DFT-PBEsol predicts that monoclinic (P21/c) ZrO2 with Y on 3.12% of the cation sites, Gd on 3.12% of the cation sites and compensating vacancies on 1.56% of the O sites (stress-free, one quasi-random Zr30YGdO63 cell) has a mean static permittivity (at fixed strain) of 20.3, a lowest principal static permittivity (at fixed strain) of 17.1, a middle principal static permittivity (at fixed strain) of 20.9 and a highest principal static permittivity (at fixed strain) of 22.8.
r2SCAN+rVV10 gives a Si atom (in Cl5Si2; bonded to 2 Cl and Si, and to O of the surface) of the adsorbed product of the step O-H* + Si2Cl6 → O-Si(SiCl3)Cl2* + HCl (SiCl3 = trichlorosilyl) on α-quartz SiO2(0001) with 9.7 geminal silanols per nm² (coverage 0.70 per nm²) (remark: the product may have lower forms) a bond length Si-Cl of 2.03 Å, a bond length Si-Si of 2.34 Å, a bond length Si-O (to the surface) of 1.63 Å and a height above the adsorbate-free surface's top heavy atom of 1.7 Å.
rev-vdW-DF2 gives Zn_5 on hydroxylated α-Al2O3(0001) (15.3 bridging OH nm⁻²) (lowest-energy structure found, unreacted with the surface) (remark: the same calculation in r2SCAN+rVV10 missed its lab check) a binding energy per atom against isolated adatoms (positive if bound) of 0.15 eV, an energy to detach one atom as an isolated adatom of 0.17 eV, an energy per atom relative to the bulk metal of 0.78 eV and a binding energy per atom against free atoms (positive if bound) of 0.32 eV.
r2SCAN+rVV10 gives the band of the N-H stretch of hydrogen-bonded NH bonded to C and Si (one mode per cell) at the reacting site before the step O-H* + O-SiH2(NHtBu)* → (O)2SiH2* + tBuNH2 (earlier: SiH2(NHtBu)2 binds at O-H and loses NHtBu as tBuNH2) on amorphous InGaZnO4 with 6.9 OH per nm² (1.2 nm² cell) (remark: such values missed their lab check in r2SCAN+rVV10; one small patch, and a learned potential made the glass; rough for a hydrogen-bonded group) an anharmonic wavenumber (Morse estimate) of 3138 cm-1.